Calculated properties

hybrid DFT (HSE06) predicts that Rb2Y2ZrS6 in C2/m has a calculated E$_{gap}$ of 2.85 eV.